Calculated properties

| formula | space group | functional | result |
|---|---|---|---|
| SrAuAg | P-6m2 | GGA-PBEsol | DOS near E<sub>F</sub> (about ±0.2 eV) 0.337 states/eV per atom; mean magnitude of the group velocity on the Fermi surface 7.383 10⁵ m/s; polycrystalline shear modulus in the Voigt-Reuss-Hill approximation 18.55 GPa; Young's modulus (Voigt–Reuss–Hill average) 49.73 GPa; C<sub>11</sub> 104.7 GPa; C<sub>12</sub> 74.71 GPa |
| lanthanum rhodium zinc boride (LaRh<sub>2</sub>Zn<sub>2</sub>B) | P4/mmm | HSE | DOS near E<sub>F</sub> (about ±0.2 eV) 0.235 states/eV per atom |
| A15 Zr<sub>3</sub>Au | - | PBEsol+SOC | DOS near E<sub>F</sub> (about ±0.2 eV) 1.067 states/eV per atom |
| HfReSi | P-62m | WC | DOS near E<sub>F</sub> (about ±0.2 eV) 0.265 states/eV per atom |